formula  case  functional  remark  result
dissociation of adsorbed SiCl2I into SiCl2* and I* on Si-terminated t-WSi2(112) (tetragonal)  -  harmonic transition-state theory on optB88-vdW//rev-vdW-DF2  the same calculation in rev-vdW-DF2 missed its lab check on barriers; the saddle has no imaginary mode on a rigid slab; the surface itself rearranges  log10(k_1/s⁻¹), forward step, T = 200 °C 10.0; log10(k_1/s⁻¹), forward step, T = 300 °C 10.4; log10(k_1/s⁻¹), forward step, T = 400 °C 10.7; base-10 logarithm of the per-site reverse rate constant in s⁻¹ at 300 °C and unit coverages 6.9
CH3N(CH3)CH2CHN(CH2)CH3(ads) → CH3N(CH3)CH2CHN(CH2)CH2(ads) + H(ads) on Si-terminated NiSi2(111)  -  harmonic transition-state theory on RPBE//rev-vdW-DF2  the barrier may be too low, as DFT didn't follow the whole path  log10(k_1/s⁻¹), forward step, T = 200 °C 7.2; log10(k_1/s⁻¹), forward step, T = 300 °C 8.2; log10(k_1/s⁻¹), forward step, T = 400 °C 9.0; base-10 logarithm of the per-site reverse rate constant in s⁻¹ at 300 °C and unit coverages 5.3
elementary step AlCl* → Al* + Cl* on the Al-terminated (110) surface of Al3Ti  -  harmonic transition-state theory on RPBE//rev-vdW-DF2  -  log10(k_1/s⁻¹), forward step, T = 200 °C 4.8; log10(k_1/s⁻¹), forward step, T = 300 °C 6.1; log10(k_1/s⁻¹), forward step, T = 400 °C 7.1; base-10 logarithm of the per-site reverse rate constant in s⁻¹ at 300 °C and unit coverages 9.2; log10 of the reactive sticking probability at 300 °C 0.0
reaction Ir(MeCp)(chd)* → Ir(cyclo[C(CH2)CHCHCHCH])(chd)* + H* on Ir(111) precovered with 5.0 O per nm²  1.61 nm² cell, chd: 1,3-cyclohexadiene  harmonic transition-state theory on r²SCAN+rVV10//rev-vdW-DF2  the same calculation in rev-vdW-DF2 missed its lab check on clean surfaces' barriers; may be too fast, as any rise to the separated fragments isn't counted  log10(k_1/s⁻¹), forward step, T = 200 °C 6.3; log10(k_1/s⁻¹), forward step, T = 300 °C 7.5; log10(k_1/s⁻¹), forward step, T = 400 °C 8.3
reaction AlH3(N(CH3)3)* → AlH2(N(CH3)3)* + H* on Al/Ni-terminated NiAl(110) precovered with 8.5 CO per nm²  0.94 nm² of surface per periodic cell  harmonic transition-state theory on r²SCAN+rVV10//rev-vdW-DF2  the same calculation in rev-vdW-DF2 missed its lab check on clean surfaces' barriers; the saddle has no imaginary mode on a rigid slab; the layer rearranges into a higher form than its reference, and a lower one may exist; may be too fast, as any rise to the separated fragments isn't counted  log10(k_1/s⁻¹), forward step, T = 200 °C 9.3; log10(k_1/s⁻¹), forward step, T = 300 °C 9.8; log10(k_1/s⁻¹), forward step, T = 400 °C 10.1; log10 of the reactive sticking coefficient at 300 °C, neglecting site blocking by the layer -0.7
CH2CH(ads) → C2H2(ads) + H(ads) on Si-terminated CoSi2(111)  -  harmonic transition-state theory on rev-vdW-DF2  this method missed its lab check on barriers  log10(k_1/s⁻¹), forward step, T = 200 °C 3.5; log10(k_1/s⁻¹), forward step, T = 300 °C 5.2; log10(k_1/s⁻¹), forward step, T = 400 °C 6.4; base-10 logarithm of the per-site reverse rate constant in s⁻¹ at 300 °C and unit coverages 3.8
the reaction MoO2Br2* → MoOBr2* + O* on Mo(110) precovered with 5.3 Br per nm²  1.12 nm² cell  harmonic transition-state theory on RPBE//rev-vdW-DF2  the layer rearranges into a higher form than its reference, and a lower one may exist; the saddle has no imaginary mode on a rigid slab; may be too fast, as any rise to the separated fragments isn't counted  log10(k_1/s⁻¹), forward step, T = 200 °C 13.0; log10(k_1/s⁻¹), forward step, T = 300 °C 13.1; log10(k_1/s⁻¹), forward step, T = 400 °C 13.1
bond scission of adsorbed BH2 that gives BH* and H* on cobalt (0001)  -  harmonic transition-state theory on RPBE//rev-vdW-DF2  -  log10(k_1/s⁻¹), forward step, T = 200 °C 12.0; log10(k_1/s⁻¹), forward step, T = 300 °C 12.3; log10(k_1/s⁻¹), forward step, T = 400 °C 12.5; base-10 logarithm of the per-site reverse rate constant in s⁻¹ at 300 °C and unit coverages 11.9
CHOH* → CH* + OH* on the Si-terminated (10-11) surface of hexagonal MoSi2  -  harmonic transition-state theory on r²SCAN+rVV10//rev-vdW-DF2  the same calculation in rev-vdW-DF2 missed its lab check on barriers  log10(k_1/s⁻¹), forward step, T = 200 °C 9.1; log10(k_1/s⁻¹), forward step, T = 300 °C 9.7; log10(k_1/s⁻¹), forward step, T = 400 °C 10.2; base-10 logarithm of the per-site reverse rate constant in s⁻¹ at 300 °C and unit coverages -5.7
the reaction cyclo[CH2CHCHCHCHCH]* → C6H6* + H* on W(110)  -  harmonic transition-state theory on rev-vdW-DF2  this method missed its lab check on barriers  log10(k_1/s⁻¹), forward step, T = 200 °C 13.0; log10(k_1/s⁻¹), forward step, T = 300 °C 13.0; log10(k_1/s⁻¹), forward step, T = 400 °C 13.0; base-10 logarithm of the per-site reverse rate constant in s⁻¹ at 300 °C and unit coverages 4.6
reaction Al(CH3CH(CH2)CH3)2(EtCp)* → Al(CH3CH(CH2)CH3)(EtCp)* + CH3CH(CH2)CH3* on Al-terminated RuAl(100)  -  harmonic transition-state theory on r²SCAN+rVV10//rev-vdW-DF2  the same calculation in rev-vdW-DF2 missed its lab check on barriers  log10(k_1/s⁻¹), forward step, T = 200 °C 7.0; log10(k_1/s⁻¹), forward step, T = 300 °C 7.8; log10(k_1/s⁻¹), forward step, T = 400 °C 8.3; base-10 logarithm of the per-site reverse rate constant in s⁻¹ at 300 °C and unit coverages 8.0; log10 of the reactive sticking probability at 300 °C 0.0
the reaction CH2CH* → CH2C* + H* on Cu(111)  -  harmonic transition-state theory on RPBE//rev-vdW-DF2  -  log10(k_1/s⁻¹), forward step, T = 200 °C 3.6; log10(k_1/s⁻¹), forward step, T = 300 °C 5.2; log10(k_1/s⁻¹), forward step, T = 400 °C 6.4; base-10 logarithm of the per-site reverse rate constant in s⁻¹ at 300 °C and unit coverages 6.9
reaction Al(C2H5)(acac)* → Al(C2H5)* + acac* on Al-terminated θ-CuAl2(001)  acac: acetylacetonate  harmonic transition-state theory on r²SCAN+rVV10//rev-vdW-DF2  the same calculation in rev-vdW-DF2 missed its lab check on barriers; DFT didn't follow the whole path  log10(k_1/s⁻¹), forward step, T = 200 °C 2.1; log10(k_1/s⁻¹), forward step, T = 300 °C 3.9; log10(k_1/s⁻¹), forward step, T = 400 °C 5.2
CH2* → CH* + H* on Al/Co-terminated CoAl(110)  -  harmonic transition-state theory on RPBE//rev-vdW-DF2  -  log10(k_1/s⁻¹), forward step, T = 200 °C 12.8; log10(k_1/s⁻¹), forward step, T = 300 °C 12.8; log10(k_1/s⁻¹), forward step, T = 400 °C 12.9; base-10 logarithm of the per-site reverse rate constant in s⁻¹ at 300 °C and unit coverages 7.1
decomposition of adsorbed CH2C(C)C(CH2)O to adsorbed CH2CO and adsorbed CH2CC on the Ru(10-11) surface  -  harmonic transition-state theory on r²SCAN+rVV10//rev-vdW-DF2  the same calculation in rev-vdW-DF2 missed its lab check on barriers  log10(k_1/s⁻¹), forward step, T = 200 °C 6.2; log10(k_1/s⁻¹), forward step, T = 300 °C 7.6; log10(k_1/s⁻¹), forward step, T = 400 °C 8.5; base-10 logarithm of the per-site reverse rate constant in s⁻¹ at 300 °C and unit coverages 4.5
CH3CO* + O* → CH2CO* + OH* on Ni(111)  -  harmonic transition-state theory on optB88-vdW//rev-vdW-DF2  the same calculation in rev-vdW-DF2 missed its lab check on barriers; the barrier may be too low, as DFT didn't follow the whole path  log10 of the forward rate constant in s⁻¹ at 200 °C, per site at unit coverages 1.2; log10 of the forward rate constant in s⁻¹ at 300 °C, per site at unit coverages 3.1; log10 of the forward rate constant in s⁻¹ at 400 °C, per site at unit coverages 4.5; base-10 logarithm of the per-site reverse rate constant in s⁻¹ at 300 °C and unit coverages 7.4
reaction Al(CH3O)* → Al* + CH3O* on Al-terminated Al3Ta(110)  -  harmonic transition-state theory on r²SCAN+rVV10//rev-vdW-DF2  the same calculation in rev-vdW-DF2 missed its lab check on barriers; no saddle, as the path falls straight to the products  log10(k_1/s⁻¹), forward step, T = 200 °C 9.0; log10(k_1/s⁻¹), forward step, T = 300 °C 9.7; log10(k_1/s⁻¹), forward step, T = 400 °C 10.2; base-10 logarithm of the per-site reverse rate constant in s⁻¹ at 300 °C and unit coverages 6.7
CCN(a) → C2(a) + N(a) on the (110) face of CsCl-prototype RuSi terminated by both Ru and Si  -  harmonic transition-state theory on rev-vdW-DF2  this method missed its lab check on barriers; a much lower path may exist  log10(k_1/s⁻¹), forward step, T = 200 °C -10.2; log10(k_1/s⁻¹), forward step, T = 300 °C -6.4; log10(k_1/s⁻¹), forward step, T = 400 °C -3.7; base-10 logarithm of the per-site reverse rate constant in s⁻¹ at 300 °C and unit coverages -0.9
reaction Ni(CH2CHCH2)(Cp)* → Ni(CH2CHCH2)* + (Cp)* on Ni/Si-terminated NiSi(111) precovered with 13.0 Si per nm²  1.16 nm² of surface per periodic cell  harmonic transition-state theory on r²SCAN+rVV10//rev-vdW-DF2  the same calculation in rev-vdW-DF2 missed its lab check on clean surfaces' barriers; DFT didn't follow the whole path  log10(k_1/s⁻¹), forward step, T = 200 °C 4.1; log10(k_1/s⁻¹), forward step, T = 300 °C 5.8; log10(k_1/s⁻¹), forward step, T = 400 °C 7.0; base-10 logarithm of the per-site reverse rate constant in s⁻¹ at 300 °C and unit coverages -12.3; log10 of the reactive sticking probability at 300 °C -7.5
reaction Rh(Me-amd)* → Rh* + Me-amd* on Rh(111)  Me-amd: N,N'-dimethylacetamidinate  harmonic transition-state theory on rev-vdW-DF2  this method missed its lab check on barriers; the saddle has no imaginary mode on a rigid slab  log10(k_1/s⁻¹), forward step, T = 200 °C 11.7; log10(k_1/s⁻¹), forward step, T = 300 °C 11.9; log10(k_1/s⁻¹), forward step, T = 400 °C 12.0; base-10 logarithm of the per-site reverse rate constant in s⁻¹ at 300 °C and unit coverages 11.5
the reaction Ti(N(CH3)2)2(Cp)* → Ti(N(CH3)2)(Cp)* + N(CH3)2* on Si-terminated C54-TiSi2(111)  -  harmonic transition-state theory on RPBE//rev-vdW-DF2  -  log10(k_1/s⁻¹), forward step, T = 200 °C 12.5; log10(k_1/s⁻¹), forward step, T = 300 °C 12.7; log10(k_1/s⁻¹), forward step, T = 400 °C 12.8; base-10 logarithm of the per-site reverse rate constant in s⁻¹ at 300 °C and unit coverages 5.7
the reaction MoON* → MoO* + N* on Mo/N-terminated β-Mo2N(001)  -  harmonic transition-state theory on rev-vdW-DF2  this method missed its lab check on barriers  log10(k_1/s⁻¹), forward step, T = 200 °C 1.5; log10(k_1/s⁻¹), forward step, T = 300 °C 3.6; log10(k_1/s⁻¹), forward step, T = 400 °C 5.0; base-10 logarithm of the per-site reverse rate constant in s⁻¹ at 300 °C and unit coverages 5.3
H2O* + I* → HI* + OH* on Si-terminated Mo3Si(110)  -  harmonic transition-state theory on optB88-vdW//rev-vdW-DF2  the same calculation in rev-vdW-DF2 missed its lab check on barriers  log10 of the forward rate constant in s⁻¹ at 200 °C, per site at unit coverages 5.3; log10 of the forward rate constant in s⁻¹ at 300 °C, per site at unit coverages 6.5; log10 of the forward rate constant in s⁻¹ at 400 °C, per site at unit coverages 7.4; base-10 logarithm of the per-site reverse rate constant in s⁻¹ at 300 °C and unit coverages 10.8
the reaction cyclo[CCCHCHCH]* → CCHCHCHC* on Sc/Si-terminated ScSi(010) (axes c < a < b)  -  harmonic transition-state theory on RPBE//rev-vdW-DF2  -  log10(k_1/s⁻¹), forward step, T = 200 °C 2.2; log10(k_1/s⁻¹), forward step, T = 300 °C 4.1; log10(k_1/s⁻¹), forward step, T = 400 °C 5.4; lg(k_rev/s⁻¹) at 300 °C 9.1